Simulation summary

## Hf₃NbRu₄ intermetallic in Pmmm
r2SCAN results
Fermi-level DOS including spin-orbit effects: 0.46 per eV per atom
atomisation energy per atom including spin-orbit effects: 6.81 eV/atom

## AuTa₂Se₆ (gold tantalum selenide) in C2/m
r2SCAN+rVV10 results
Fermi-level DOS including spin-orbit effects: 0.31 per eV per atom

## Cu6Au12Ge in R-3
r2SCAN results
Fermi-level DOS including spin-orbit effects: 0.29 per eV per atom

## MgPtAu₂ intermetallic in I4̄m2
r2SCAN results
Fermi-level DOS including spin-orbit effects: 0.24 per eV per atom